| Crystal | Space group | Case | Theory | Remark | Result |
|---|---|---|---|---|---|
| a-GaZnO (Ga:Zn = 5:1) | - | O atom (bonded to 2 Ga; to 3 Ga without the defect; 2.68 Å from the defect) at an O vacancy holding one H (charge +1; as H on metal; the missing O was bonded to 3 Ga; nearest metals Ga at 1.8 Å, Ga at 2.3 Å, Ga at 3.1 Å, Zn at 3.1 Å and Ga at 3.5 Å) | r²SCAN | such values missed their lab check; a learned potential made the glass | ¹⁷O quadrupolar coupling constant C_Q 5.95 MHz; η (EFG) 0.61 |
| the gas-phase ligand exchange In(CH3)3 + SiCl(CH3)3 → In(CH3)2Cl + Si(CH3)4 | - | - | CCSD(T)//ωB97X-D3(BJ) | not checked against measurements | reaction enthalpy ΔH_r (298 K) -48.8 kJ/mol |
| rutile TiO2 with 1 Pb for Ti and 2 Ta for Ti in 16 formula units | - | lowest arrangement found, stress-free, space group P1, the ideal rutile cell's axes a ≤ b, single domain at 0 K and fixed strain | LDA | the same calculation in r2SCAN+rVV10 missed its lab check; the rutile cell can't hold a distortion that may lower it; the cell is polar, so this may be a frozen ferroelectric's response; the gap is narrow, which makes responses unsure; undoped rutile TiO2 comes out much too soft | dielectric constant along c between fields of ±1 MV/cm 256; P(1 MV/cm) − P(0) along c in the stiffer sense 21.18 μC/cm²; stored energy density at 1 MV/cm along c (stiffer field polarity) 8.87 J/cm³; electric polarisation induced by a 1 MV/cm field in the more polarisable sense of the c axis 24.03 μC/cm²; energy storage density at 1 MV/cm in the softer direction along the c axis 9.49 J/cm³ |
| a-InGaO (In:Ga = 1:1) | - | H atom (of a hydroxyl; nearest O at 0.970 and 2.28 Å; its O has In at 2.16 Å (which has 6 O), In at 2.19 Å (6 O), In at 2.40 Å (4 O)) at interstitial H (charge -1; as a hydroxyl; nearest metals In at 2.5 Å, In at 2.5 Å, In at 2.6 Å, In at 2.8 Å and Ga at 3.0 Å) | LAK on r2SCAN geometries | such values missed their lab check, which had only other elements; a learned potential made the glass; metals trap two of the electrons, and in HSE06 such forms are almost never as stable as charge +1; includes a lasting rearrangement of the glass | ²H quadrupolar coupling constant (C_Q) 0.290 MHz; η (EFG) 0.01 |
| 4H-SiC | P63mc | As on Si's site next to N on C's site, in its lowest form at each charge | r²SCAN | the pair may not be bound; not checked against measurements | lowest principal elastic dipole moment at charge +2 and E_F = E_v (positive sign: defect expands the lattice) -5.9 eV; middle principal elastic dipole moment at charge +2, Fermi level at VBM (sign convention: positive expands the crystal) 2.9 eV; P_1 in the +2 charge state for E_F = E_v (elastic dipole principal values ordered P_1 ≥ P_2 ≥ P_3, positive for dilatation of the crystal) 3.6 eV |
| theta-Al2O3 | C2/m | interstitial He, in the lowest form on its migration path | r²SCAN | not checked against measurements | lowest eigenvalue of the elastic dipole tensor in charge state 0 (positive for lattice expansion) 2.7 eV; median of the three elastic dipole tensor eigenvalues for the defect with charge 0 (positive when the crystal tends to expand) 5.0 eV; largest eigenvalue of the defect force-dipole tensor at charge 0 (positive when the defect expands the lattice) 7.9 eV |
| indium gallium zinc oxide | R3m, No. 160 | substitutional germanium impurity at the indium site (GeIn), ordered structure, +1 charge state | HSE06 (partly with r2SCAN force constants) + T-matrix | not checked against measurements; the defect's scattering is probably a little low; a charged defect's resonance can depend on the cell's size; the real, disordered material conducts heat much less well | minimum resonant phonon-scattering frequency, sharp or broad, from the phase shifts δ(ω) 2.7 THz |
| SiGe (space group F-43m) doped with 3.7×10²⁰ cm⁻³ V occupying 1.56% of the Si sublattice | - | neutral dopants arranged periodically in an ordered alloy, fixed undoped r2SCAN cell, without spin-orbit interaction | TASK on r2SCAN geometries | the same calculation in HSE06 missed its lab check | calculated change in the gap between the host-like VBM and CBM on doping 0.040 eV |
| a-GaZnO (Ga:Zn = 1:1) | - | O atom (neighbours Ga at 1.83 Å (which has 4 O), Ga at 1.85 Å (4 O), Zn at 2.01 Å (3 O); 3.2 Å from the defect) at an O vacancy holding one H (charge +1; as H on metal; the missing O was bonded to 2 Ga and 1 Zn; nearest metals Ga at 1.6 Å, Ga at 2.0 Å, Zn at 2.5 Å, Zn at 3.1 Å and Zn at 3.3 Å) | r2SCAN ΔSCF | not checked against measurements; a learned potential made the glass; without the cell's charged background, about 0.2 eV higher per unit of positive charge | O 1s chemical shift in binding energy, referenced to the average of all O sites in the defect-free film 0.62 eV |
| tungsten | Im-3m, No. 229 | Si solute atom at the (110) surface, unreconstructed vicinal (5 4 -1) surface, steps along [1-11], terrace width 11.6 Å, one Si atom per 8.2 Å of step length | r2SCAN+rVV10 on rescaled PBEsol geometries | this method missed its lab check | terrace-to-step segregation energy (lowest-energy site on each, positive for enrichment at steps) 0.48 eV; change in step line energy upon Si segregation from the terrace to the step edge -59 meV/Å; log10 enrichment factor of the preferred step site over the preferred terrace site from dilute-limit Boltzmann statistics at 25 °C 8.2; log10 enrichment factor of the preferred step site over the preferred terrace site from dilute-limit Boltzmann statistics at 200 °C 5.2; log10 enrichment factor of the preferred step site over the preferred terrace site from dilute-limit Boltzmann statistics at 400 °C 3.6 |
| reaction Sc(MeCp)3(g) + 1/3 Si3H8(g) → ScSi(s) + 3 cyclo[C(CH2)CHCHCHCH](g) + 17/6 H2(g) | - | - | RPBE//rev-vdW-DF2 | this method missed its lab check, putting depositions too far uphill | ΔE_elec of reaction 4.40 eV; ΔG at 200 °C with each gas at 1 bar 0.97 eV; ΔG at 300 °C with each gas at 1 bar 0.37 eV; ΔG at 400 °C with each gas at 1 bar -0.22 eV |
| antiferrodistortive STO | - | substitutional osmium impurity at the titanium site (OsTi), net magnetization 2 μB (q = 0), 1 μB (q = -1) | HISS | depends on the cell's size; may include a distortion of the host itself; such values missed their lab check | optical ionization energy (vertical) for electron detrapping from charge -1 1.45 eV; vertical PL energy, valence band hole captured by the defect at q = -1 2.61 eV |
| h-BN | P63/mmc | C on B's site next to a vacancy of B, at the measured lattice, charge -1, spin 1/2, about Cs symmetry, nucleus: N with 3 B at 1.44 to 1.50 Å, 2.47 Å from the atom with the most spin | HSE | - | isotropic part of the nitrogen-14 hyperfine tensor 8.79 MHz; ¹⁴N dipolar HFCC A_dip (A∥ = A_iso + 2A_dip) 1.29 MHz; C_Q(¹⁴N) 0.30 MHz; quadrupole asymmetry parameter 0.75; net unpaired spin inside the atomic Voronoi polyhedron 0.021 electrons; atomic s spin population ρ_s (PAW sphere) 0.003 electrons |
| Si-O cleavage by aqueous HF/H3PO4 in a Si(OSiH3)(OH)2-OH cluster representing SiO2 | - | associative mechanism, 3 additional explicit waters, preformed etchant complex at 1 mol/L | ωB97M-V/SMD//B3LYP-D4 | this method missed its lab check | free energy of activation ΔG_act (25 °C, max. rise from reactants or any prior minimum) 56.5 kJ/mol; log10 of the Eyring rate constant per bond (s⁻¹) at 25 °C and 1 M preassociated etchant 2.9 |
| ordered Hf0.5Zr0.5O2 | Pc, No. 7 | complex of interstitial oxygen and a substitutional silicon impurity at the hafnium site (O_i–Si_Hf), polar orthorhombic phase, Hf and Zr in alternate (001) planes, charge -1, spin 1/2, about C1 symmetry, nucleus: O with 1 Si at 1.76 Å, 1 Hf at 2.18 Å and 1 Zr at 2.37 Å, 2.49 Å from the atom with the most spin | DD-PBE0 on HSE06 geometries | this charge is never the stable one | a_iso(¹⁷O) -10.9 MHz; ¹⁷O anisotropic hfi parameter (A∥ − a)/2 -6.49 MHz; ¹⁷O C_Q -4.14 MHz; net unpaired spin inside the atomic Voronoi polyhedron 0.037 electrons |
| the reaction 11/3 Al(CH3CH(CH2)CH3)3(g) + 1/2 [NiCl2]2(g) → NiAl3(s) + 2/3 AlCl3(g) + 11 CH3C(CH2)CH3(g) + 11/2 H2(g) | - | - | ωB97M-V with measured sublimation enthalpies and rev-vdW-DF2's formation energy of the solid | this method missed its lab check | reaction enthalpy at 298 K 3.35 eV |